Calculated properties

With HSE, we obtain for rhombohedral Au3 In1 Sn3 (R-3) (remark: doubtful: it includes the strain energy of another functional's geometry) a formation energy of 0.0 eV per atom.
Calculations on tetragonal Ru5 Si4 Ti1 (P4/mmm) with DFT-LDA (remark: doubtful: it includes the strain energy of another functional's geometry) yield a formation energy of -0.7 eV per atom.
With vdW-DF-cx, we obtain for orthorhombic Ir6 Ti5 V1 (Immm) (remark: doubtful: it includes the strain energy of another functional's geometry) a formation energy of -0.9 eV per atom.
Calculations on monoclinic Al4 B4 Cr3 Mn1 (Cm) with r²SCAN (remark: doubtful: it includes the strain energy of another functional's geometry) yield a formation energy of -0.3 eV per atom.
With GGA-PBEsol, we obtain for tetragonal NbTe<sub>4</sub> (niobium tetratelluride) (P4/mcc) a formation energy of -0.3 eV per atom.
With r2SCAN-L, we obtain for orthorhombic Mo1 Pd1 Rh7 (Imm2) (remark: doubtful: it includes the strain energy of another functional's geometry) a formation energy of -0.1 eV per atom.
Calculations on monoclinic Pb3 S2 Te1 (C2/c) with r2SCAN-L (remark: doubtful: it includes the strain energy of another functional's geometry) yield a formation energy of -0.6 eV per atom.
With SCAN+rVV10, we obtain for YPd2Ge2 (I4/mmm) (remark: doubtful: it includes the strain energy of another functional's geometry) a formation energy of -0.9 eV per atom.